DFT results

Crystal & Theory & Remark & Result \\
\hline
C2/m CoGe(100) on P-3m1 HfSe2(0001) & r2SCAN+rVV10 & this method failed a lab check: work of separation & work of separation W$_{sep}$ 0.54 J/m2 \\
Ga (010) coating on C-ended WC (0001) & r2SCAN+rVV10 & - & work of separation W$_{sep}$ 3.60 J/m2; contact angle θ 0 degrees; interfacial distance 1.20 Å \\
I-42m V3S(110) on C2/m TaAs2(10-1) & r2SCAN+rVV10 & - & work of separation W$_{sep}$ 2.41 J/m2; shortest film–substrate distance 2.42 Å; contact potential V$_{c}$ -1.20 eV \\
Be (0001) coating on graphite-type C (0001) & r2SCAN+rVV10 & this method failed its lab check & work of separation W$_{sep}$ 0.35 J/m2; adhesion work (no more than twice the surface energy of the metal) 0.35 J/m2; contact angle θ 145 degrees \\
Pm-3m TmMg (110) deposited on P2/c LuTaO$_{4}$ (010) & r2SCAN+rVV10 & this method failed a lab check: work of separation & work of separation W$_{sep}$ 1.27 J/m2 \\
Cmcm YSi(010) on C2221 BaNb2O6(001) & r2SCAN+rVV10 & this method failed a lab check: work of separation & work of separation W$_{sep}$ 2.20 J/m2 \\
P6$_{3}$/mmc WSe$_{2}$ (0001) deposited on R-3m AgInO$_{2}$ (11-20) & r2SCAN+rVV10 & - & work of separation W$_{sep}$ 0.49 J/m2; shortest film–substrate distance 2.91 Å; interface dipole potential -0.33 eV \\
P6/mmm HfB$_{2}$ (11-20) deposited on I4$_{1}$/a CaZnF$_{4}$ (001) & r2SCAN+rVV10 & this method failed a lab check: work of separation & work of separation W$_{sep}$ 1.35 J/m2 \\
P6$_{3}$/mcm Sc$_{5}$Si$_{3}$ (10-10) deposited on P-62m TaN (10-10) & r2SCAN+rVV10 & - & work of separation W$_{sep}$ 3.88 J/m2; shortest film–substrate distance 2.09 Å; contact potential V$_{c}$ -0.69 eV \\
As₂Te₃(001)/Ag₂BaSnSe₄(010) junction & r2SCAN+rVV10 & - & work of separation W$_{sep}$ 0.24 J/m2; shortest film–substrate distance 3.17 Å; interface dipole potential -0.01 eV \\
Pm-3m TmTl(100) on P-421m AgYTe2(001) & r2SCAN+rVV10 & this method failed a lab check: work of separation & work of separation W$_{sep}$ 1.70 J/m2 \\
Pnma GeSe (001) deposited on Ama2 Sr$_{2}$GeSe$_{4}$ (100) & r2SCAN+rVV10 & - & work of separation W$_{sep}$ 0.49 J/m2; shortest film–substrate distance 2.79 Å; interface dipole potential 1.28 eV \\
I4/mcm Mo$_{2}$B (001) deposited on Cmc2$_{1}$ BaMgF$_{4}$ (010) & r2SCAN+rVV10 & this method failed a lab check: work of separation & work of separation W$_{sep}$ 0.65 J/m2 \\
C2/m Ta2Te3(20-1) on P42/mnm MgH2(101) & r2SCAN+rVV10 & this method failed a lab check: work of separation & work of separation W$_{sep}$ 0.24 J/m2 \\
R-3m PtCoO$_{2}$ (0001) deposited on Pca2$_{1}$ HfO$_{2}$ (210) & r2SCAN+rVV10 & this method failed a lab check: work of separation & work of separation W$_{sep}$ 2.73 J/m2 \\
P63/mmc Ti(10-11) on Pm-3m ZrRh3(100) & r2SCAN+rVV10 & - & work of separation W$_{sep}$ 6.23 J/m2; shortest film–substrate distance 2.38 Å; contact potential V$_{c}$ -0.69 eV \\